First-principles data

| Crystal | Space group | Method | Result |
|---|---|---|---|
| RaAu | Cmcm | r²SCAN | ρ 9.65 g/cm^3; E_coh 3.15 eV atom⁻¹; N(EF) 0.616 per eV per atom |
| AlB2-type silver diboride | - | r²SCAN | magnetic moment 0.00 μ_B/atom |
| MgTiCl6 | R-3 | r2SCAN+rVV10 | enthalpy of formation -1.96 eV atom⁻¹ |
| Cu20Ge19O30 | P2/m | r²SCAN | mean atomic volume 10.8 Å³ per atom |
| SrRh2BP | P4/nmm | linear response in r2SCAN | λ 0.53 |
| Ra2SrCl6 | I4/mmm | r2SCAN+rVV10 | frequency of the lowest-lying optical mode 39 cm^-1; highest phonon frequency 207 cm^-1 |
| NaNbS2 | P6_3/mmc | r2SCAN, of the electrons alone, at long wavelengths | Δn 1.359 |
| Rb2ZrO3 | Cmc21 | r²SCAN | electron effective mass for density of states calculations 0.47 m_e; electron effective mass in the lightest direction 0.47 m_e; maximum directional electron effective mass 0.49 m_e; splitting between the lowest and next conduction bands at the conduction band minimum 1.06 eV; hole DOS mass 3.95 m_e; smallest principal effective mass of holes 1.30 m_e |